Calculated properties

compound  symmetry  system  functional  remark  result
Ca1 Cl4 Mn1  P2/c  -  r2SCAN+U+rVV10  -  calculated density 2.68 g/cm^3; energy relative to the most stable decomposition products 15 meV/atom
VFe$_6$Ge  No. 123  -  r²SCAN  -  shear modulus 59 GPa; E 154 GPa
Zn4(P2S6)3  C2/m  -  the study of doping limits (r2SCAN+rVV10, against HSE06's band edges)  -  p-type doping limit above the VBM 0.14 eV
defect chalcopyrite cadmium indium telluride  No. 82  -  r²SCAN  -  shear modulus 14 GPa; E 35 GPa
PtCr2O8  C2/m  (001) surface, no spin  r2SCAN+rVV10  -  surface energy σ 0.17 J/m²
NaAgBi  No. 187  -  r²SCAN  -  shear modulus 17 GPa; E 45 GPa
Ba11In6O3  I4/mcm  (001) surface  r²SCAN  on the Ba side of (001), next to Ba and In  N$_2$ dissociation barrier relative to the adsorbed molecule at the r2SCAN level 1.49 eV; dissociative adsorption barrier of gas-phase N$_2$ (r2SCAN) 0.86 eV; r2SCAN dissociative adsorption energy of N$_2$ (adjacent fragments) -1.03 eV; energy of the N$_2$ dissociation transition state with the r2SCAN functional 0.858 eV
Ag2CdSnTe4  I-42m  -  the study of doping limits (r2SCAN, against HSE06's band edges)  -  upper limit of the Fermi level under n-type doping, measured down from the CBM 0.051 eV; p-type doping limit above the VBM 0.02 eV
Rb4RuO4  C2/m  -  r²SCAN  the magnetic order is undecided  net magnetic moment μ 0.00 μ_B/atom
pyrite-type CdSe$_2$  -  -  HSE  -  calculated direct band gap 1.72 eV; calculated energy gap including spin-orbit interaction 1.47 eV
CuAsTe  No. 62  neutral vacant Cu site  r²SCAN  -  change in total supercell magnetisation on introducing a vacancy 0.00 μB
Fe$_3$CoAl$_4$  No. 123  -  r²SCAN  -  ΔE$_f$ -0.30 eV per atom
AgIn$_2$SbTe$_2$(001) surface  No. 119  -  HSE06, as a correction to r2SCAN+rVV10  -  IP (HSE06) 5.10 eV; HSE06 electron affinity of the most stable surface 4.60 eV
Hf2NbIn  Cmcm  -  r2SCAN+rVV10  -  shear modulus 53 GPa; E 138 GPa
Bi$_{24}$WSb$_7$Te$_{48}$  No. 8  -  r2SCAN+rVV10  -  cell volume per atom 35.5 Å^3/atom
YNiBC(001) surface  No. 129  no spin  r²SCAN  -  surface energy σ 1.44 J/m²